Simulation summary

Compound  Case  Functional  Remark  Result
a-SiO2 (4.1 OH/nm²)  reaction O-H* + Si2Cl6 → O-Si(SiCl3)Cl2* + HCl at a full inhibitor layer of (dimethylamino)trimethylsilane (bound by SiMe3(NMe2) + H* → SiC3H9* + C2H7N; 2.8 per nm²), cell footprint 1.45 nm²  r2SCAN+rVV10  one patch of a glass that a learned potential made; the slab has a lower form  Bader atomic charge of the O atom taking part in the reaction, at the transition state -1.57 e; Bader atomic charge of the H atom taking part in the reaction, at the transition state 0.58 e; Bader atomic charge of the Si atom taking part in the reaction, at the transition state 2.28 e; Bader atomic charge of the Cl atom taking part in the reaction, at the transition state -0.63 e
a-HfO2 (6.7 OH/nm²)  reaction Hf(NMe2)4 → HfC8H24N4(H)* (in which the surface's O-H bond parts, with what it took from the surface in brackets; Hf(NMe2)4 = tetrakis(dimethylamido)hafnium) at a full inhibitor layer of ethanethiol (bound by EtSH + OH* → C2H5S* + H2O; 3.3 per nm²), cell footprint 1.19 nm²  r2SCAN+rVV10  an unconfirmed saddle; one patch of a glass that a learned potential made  Bader atomic charge of the O atom taking part in the reaction, at the transition state -1.33 e; Bader atomic charge of the H atom taking part in the reaction, at the transition state 0.59 e; Bader atomic charge of the N atom taking part in the reaction, at the transition state -1.20 e
a-Al2O3 (7.2 OH/nm²)  reaction O-[C3H9Si]* + Mo(MeCp)(CO)2(NO) → O-Mo(CO)2(NO)* + [C3H9Si]MeCp (Mo(MeCp)(CO)2(NO) = dicarbonyl(methylcyclopentadienyl)(nitrosyl)molybdenum) at a full inhibitor layer of (dimethylamino)trimethylsilane (bound by SiMe3(NMe2) + H* → SiC3H9* + C2H7N; 2.7 per nm²), cell footprint 1.11 nm²  r2SCAN+rVV10  one patch of a glass that a learned potential made; the slab has a lower form  Bader atomic charge of the O atom taking part in the reaction, at the transition state -1.58 e; Bader atomic charge of the Si atom taking part in the reaction, at the transition state 2.90 e; Bader atomic charge of the Mo atom taking part in the reaction, at the transition state 1.74 e; Bader atomic charge of the C atom taking part in the reaction, at the transition state -0.39 e